Simulation summary

When Ba2IrAuGe (P4/nmm) is calculated with DFT-PBEsol, the bulk modulus is 39 GPa.